DFT results

According to HSE06@PBE, a two-dimensional crystal of tetragonal BiOCl (1 layer thick) has an IP of 8.17 eV.

According to r²SCAN, Ga2AlPAs2(010) (space group No. 8) (5.9 Å thick film) has a surface energy γ of 0.87 J/m².

At the GGA-PBE level, a neutral Mn-on-Zr antisite (13-fold site) in Zr6MnTe2 (space group P31m) (27-atom cell) shows an average outward displacement of the defect's nearest neighbors of -0.032 Å and a maximum atomic displacement in the host lattice of 0.136 Å.

According to GGA-PBEsol, ScInSiGeO7 (space group No. 1) (remark: doubtful: it includes the strain energy of another functional's geometry) has a ScInSi2O7–ScInGe2O7 mixing energy (C2 endmembers as reference) of 5.015 meV atom⁻¹.

According to GGA-PBEsol, the V_O^{×} defect in Bi2O2Se (space group No. 139) (25 atoms per supercell, pure elements as reference) has a formation enthalpy of 3.35 eV.

According to SevenNet-l3i5 (machine-learned potential), PbSnSe2(11-20) (space group No. 166) (13.0 Å thick film) has a surface energy γ of 0.22 J/m².

At the HSE06@PBE level, the (110) surface of zinc-blende GaP (space group F-43m) (9.6 Å film) shows a calculated lowest direct bandgap of 2.379 eV. When bulk GaP (F-43m) is measured, the smallest direct gap is 2.9 eV (0 K).

At the GGA-PBE level, a two-dimensional crystal of ordered HfSe0.5S1.5 shows a formation energy per atom of -1.52 eV atom⁻¹.

According to r²SCAN, the (11-20) surface of InGaSb2 (space group P3m1) (6.8 Å film) has an IP of 5.12 eV.

At the GGA-PBEsol level, the Si_Al defect (site 3 of 4) in TiMoAl4 (space group No. 38) (1 out of 24) shows a ΔE_sub of -0.12 eV.

At the GGA-PBE level, TaCo3Al2 (space group Pmma) shows a density of states within about 0.4 eV of the Fermi energy of 0.566 states/eV per atom, a degree of spin polarisation around EF of 24.91 % and a maximum spin magnetic moment on a single atom of 0.700 μB.

At the GGA-PBEsol level, the V_Ni^{×} defect (site 1 of 3) in Ti4PtNi3Si4 (space group No. 6) (24 atoms per supercell, pure elements as reference) shows a formation enthalpy of 2.51 eV.